First-principles data

Within r²SCAN+U+rVV10 shifted to the HSE06 gap, RbTl2MnCl5 (I4/mcm, no. 140) is found to have an onset of direct absorption at 1 per μm of 4.07 eV, a calculated onset above band gap of 0.05 eV, an onset of direct absorption at 10 per μm of 4.84 eV, a direct absorption at 589 nm of 0.00 per μm and an efficiency of an ideal solar cell 0.5 μm thick by direct absorption of 0.0 %.
C4H8ClCuOS (P21/c) was studied in r²SCAN+rVV10 shifted to the HSE06 gap, where its onset of direct absorption at 1 per μm equals 4.74 eV, its calculated onset above band gap equals 0.08 eV, its onset of direct absorption at 10 per μm equals 5.12 eV, its direct absorption at 589 nm equals 0.00 per μm and its efficiency of an ideal solar cell 0.5 μm thick by direct absorption equals 0.0 %.
Within r²SCAN shifted to the HSE06 gap, Ca3H5Cl (Cmcm, no. 63) is found to have an onset of direct absorption at 1 per μm of 3.89 eV, a calculated onset above band gap of 0.92 eV, an onset of direct absorption at 10 per μm of 4.20 eV, a direct absorption at 589 nm of 0.00 per μm and an efficiency of an ideal solar cell 0.5 μm thick by direct absorption of 0.3 %.
Within r²SCAN shifted to the HSE06 gap, Rb2YGaSi4O12 (C2/c, no. 15) is found to have an onset of direct absorption at 1 per μm of 6.79 eV, a calculated onset above band gap of 0.79 eV, an onset of direct absorption at 10 per μm of 7.87 eV, a direct absorption at 589 nm of 0.00 per μm and an efficiency of an ideal solar cell 0.5 μm thick by direct absorption of 0.0 %.
Within r²SCAN+U shifted to the HSE06 gap, Sr6CaMn4O13 (P21, no. 4) is found to have an onset of direct absorption at 1 per μm of 3.65 eV, a calculated onset above band gap of 0.01 eV, an onset of direct absorption at 10 per μm of 4.47 eV, a direct absorption at 589 nm of 0.00 per μm and an efficiency of an ideal solar cell 0.5 μm thick by direct absorption of 0.7 %.
Within r²SCAN shifted to the HSE06 gap with spin–orbit coupling, Sr3BiV3O12 (C2/m, no. 12) is found to have an onset of direct absorption at 1 per μm of 4.09 eV, a calculated onset above band gap of 0.08 eV, an onset of direct absorption at 10 per μm of 4.18 eV, a direct absorption at 589 nm of 0.00 per μm and an efficiency of an ideal solar cell 0.5 μm thick by direct absorption of 0.0 %.
C14H12Co3N2O12 (P-1, no. 2) was studied in r²SCAN+rVV10 shifted to the HSE06 gap, where its onset of direct absorption at 1 per μm equals 3.59 eV, its calculated onset above band gap equals 0.09 eV, its onset of direct absorption at 10 per μm equals 4.34 eV, its direct absorption at 589 nm equals 0.00 per μm and its efficiency of an ideal solar cell 0.5 μm thick by direct absorption equals 0.9 %.
Within r²SCAN+rVV10 shifted to the HSE06 gap, ordered SrBr1.5Cl0.5 (C2/m, no. 12) is found to have an onset of direct absorption at 1 per μm of 5.91 eV, a calculated onset above band gap of 0.15 eV, an onset of direct absorption at 10 per μm of 6.60 eV, a direct absorption at 589 nm of 0.00 per μm and an efficiency of an ideal solar cell 0.5 μm thick by direct absorption of 0.0 %.
CdSeO3 (Pnma, no. 62) was studied in r²SCAN shifted to the HSE06 gap, where its onset of direct absorption at 1 per μm equals 5.22 eV, its calculated onset above band gap equals 0.53 eV, its onset of direct absorption at 10 per μm equals 5.35 eV, its direct absorption at 589 nm equals 0.00 per μm and its efficiency of an ideal solar cell 0.5 μm thick by direct absorption equals 0.0 %.
KNbMoO6 (P3, no. 143) was studied in r²SCAN shifted to the HSE06 gap, where its onset of direct absorption at 1 per μm equals 4.75 eV, its calculated onset above band gap equals 0.03 eV, its onset of direct absorption at 10 per μm equals 4.80 eV, its direct absorption at 589 nm equals 0.00 per μm and its efficiency of an ideal solar cell 0.5 μm thick by direct absorption equals 0.0 %.
Na2TeCl6 (R-3) was studied in r²SCAN shifted to the HSE06 gap with spin–orbit coupling, where its onset of direct absorption at 1 per μm equals 3.63 eV, its calculated onset above band gap equals 0.11 eV, its onset of direct absorption at 10 per μm equals 3.63 eV, its direct absorption at 589 nm equals 0.00 per μm and its efficiency of an ideal solar cell 0.5 μm thick by direct absorption equals 0.7 %.
Within r²SCAN shifted to the HSE06 gap, YScGe2O7 (C2, no. 5) is found to have an onset of direct absorption at 1 per μm of 6.01 eV, a calculated onset above band gap of 0.06 eV, an onset of direct absorption at 10 per μm of 6.80 eV, a direct absorption at 589 nm of 0.00 per μm and an efficiency of an ideal solar cell 0.5 μm thick by direct absorption of 0.0 %.
Within r²SCAN+U shifted to the HSE06 gap, G-type Ce2Si2O7 is found to have an onset of direct absorption at 1 per μm of 4.72 eV, a calculated onset above band gap of 0.36 eV, an onset of direct absorption at 10 per μm of 8.07 eV, a direct absorption at 589 nm of 0.00 per μm and an efficiency of an ideal solar cell 0.5 μm thick by direct absorption of 0.0 %.
Cs2RbHoF6 (P21/c) was studied in r²SCAN shifted to the HSE06 gap (remark: 4f levels left out), where its onset of direct absorption at 1 per μm equals 8.62 eV, its calculated onset above band gap equals 0.10 eV, its onset of direct absorption at 10 per μm equals 9.61 eV, its direct absorption at 589 nm equals 0.00 per μm and its efficiency of an ideal solar cell 0.5 μm thick by direct absorption equals 0.0 %.
C2H4N8O2Rb2 (P21/c, no. 14) was studied in r²SCAN+rVV10 shifted to the HSE06 gap, where its onset of direct absorption at 1 per μm equals 5.69 eV, its calculated onset above band gap equals 0.36 eV, its onset of direct absorption at 10 per μm equals 5.69 eV, its direct absorption at 589 nm equals 0.00 per μm and its efficiency of an ideal solar cell 0.5 μm thick by direct absorption equals 0.0 %.
Within r²SCAN shifted to the HSE06 gap, Sr2Mg(BO3)2 (C2/m, no. 12) is found to have an onset of direct absorption at 1 per μm of 7.12 eV, a calculated onset above band gap of 0.60 eV, an onset of direct absorption at 10 per μm of 7.85 eV, a direct absorption at 589 nm of 0.00 per μm and an efficiency of an ideal solar cell 0.5 μm thick by direct absorption of 0.0 %.
Within r²SCAN+rVV10 shifted to the HSE06 gap, Cs2Be2S3 (C2/c) is found to have an onset of direct absorption at 1 per μm of 4.61 eV, a calculated onset above band gap of 0.21 eV, an onset of direct absorption at 10 per μm of 4.91 eV, a direct absorption at 589 nm of 0.00 per μm and an efficiency of an ideal solar cell 0.5 μm thick by direct absorption of 0.0 %.
Ba2CaCuMn2F14 (C2/c, no. 15) was studied in r²SCAN+U shifted to the HSE06 gap, where its onset of direct absorption at 1 per μm equals 3.87 eV, its calculated onset above band gap equals 0.02 eV, its onset of direct absorption at 10 per μm equals 4.54 eV, its direct absorption at 589 nm equals 0.00 per μm and its efficiency of an ideal solar cell 0.5 μm thick by direct absorption equals 0.1 %.
C15H14N2OS2 (P-1, no. 2) was studied in r²SCAN+rVV10 shifted to the HSE06 gap, where its onset of direct absorption at 1 per μm equals 2.95 eV, its calculated onset above band gap equals 0.00 eV, its onset of direct absorption at 10 per μm equals 3.12 eV, its direct absorption at 589 nm equals 0.00 per μm and its efficiency of an ideal solar cell 0.5 μm thick by direct absorption equals 4.6 %.
Within r²SCAN shifted to the HSE06 gap, NaLi2RuF6 (R3, no. 146) is found to have an onset of direct absorption at 1 per μm of 2.83 eV, a calculated onset above band gap of 0.01 eV, an onset of direct absorption at 10 per μm of 7.00 eV, a direct absorption at 589 nm of 0.00 per μm and an efficiency of an ideal solar cell 0.5 μm thick by direct absorption of 0.9 %.
NiSn2F6 (P-3, no. 147) was studied in r²SCAN+U+rVV10 shifted to the HSE06 gap, where its onset of direct absorption at 1 per μm equals 4.82 eV, its calculated onset above band gap equals 0.11 eV, its onset of direct absorption at 10 per μm equals 4.92 eV, its direct absorption at 589 nm equals 0.00 per μm and its efficiency of an ideal solar cell 0.5 μm thick by direct absorption equals 0.0 %.
YScCmSbO7 (Imma, no. 74) was studied in r²SCAN shifted to the HSE06 gap, where its onset of direct absorption at 1 per μm equals 4.88 eV, its calculated onset above band gap equals 0.67 eV, its onset of direct absorption at 10 per μm equals 5.98 eV, its direct absorption at 589 nm equals 0.00 per μm and its efficiency of an ideal solar cell 0.5 μm thick by direct absorption equals 0.0 %.
Within r²SCAN+rVV10 shifted to the HSE06 gap, C17H13BrClNO (P-1, no. 2) is found to have an onset of direct absorption at 1 per μm of 3.65 eV, a calculated onset above band gap of 0.12 eV, an onset of direct absorption at 10 per μm of 3.68 eV, a direct absorption at 589 nm of 0.00 per μm and an efficiency of an ideal solar cell 0.5 μm thick by direct absorption of 0.7 %.
Within r²SCAN+U+rVV10 shifted to the HSE06 gap, YFeF6 (C2/m, no. 12) is found to have an onset of direct absorption at 1 per μm of 5.63 eV, a calculated onset above band gap of 0.36 eV, an onset of direct absorption at 10 per μm of 6.12 eV, a direct absorption at 589 nm of 0.00 per μm and an efficiency of an ideal solar cell 0.5 μm thick by direct absorption of 0.0 %.